Calculated properties

## tetragonal NaZn2Mg2 (space group I4/mmm, #139)
PET-OMat-S (machine-learned potential) results
remark: doubtful: it relaxed to a cell whose proportions differ from the given one's by over 8%; without LO-TO splitting
top optical phonon: 223 cm⁻¹

## tetragonal Cs2CuF4 (space group I4/mmm, #139), at a pressure of 2 GPa
LDA results
remark: doubtful: the run may have ended in a false, metastable or unconverged electronic or spin state
net moment: 0.0 μB per atom

## Li2CdPd (space group Fm-3m), on the lattice of Li2CdPb
PET-OMat-S (machine-learned potential) results
lowest optical phonon at the zone centre (negative if imaginary): -28.81 cm⁻¹

## HfGeSi2O8 (space group Cmm2)
HSE06@PBE results
calculated band gap: 4.6 eV

## Cs2Bi2Ni2O7 (space group P-3m1)
PBE+U results
net moment: 0.0 μB per atom

## LaTiAl2O6 (space group I-42m)
PBEsol results
density: 5.617 g/cm³
mean distance to the nearest neighbour: 1.969 Å
lattice constant a: 5.156 Å
lattice constant c: 7.487 Å
mean distance from the Ti site to its 4 nearest neighbours: 2.111 Å

## AgMnP (space group P-62m)
MACE-MPA-0 (machine-learned potential) results
volume: 16 Å³ per atom

## trigonal ZnCdHgSe3 (space group P3m1, #156)
r2SCAN+SOC results
volume: 27 Å³ per atom

## rhombohedral V3NiSi4 (space group R3, #146)
PBE results
volume: 13 Å³ per atom

## monoclinic Zn3SeTe2 (space group C2/m, #12)
r2SCAN results
volume: 22 Å³ per atom

## simple cubic Sb, at a pressure of 3 GPa
PBE results
remark: doubtful
density of states within about 0.2 eV of the Fermi level: 0.471 states/eV per atom

## La2RuAlO6 (space group I4/m), +2.4% uniaxial strain along [001], other dimensions held
MACE-MPA-0 (machine-learned potential) results
energy relative to the unstrained cell: 6.080 meV/atom
uniaxial stress, positive in tension: 6.563 GPa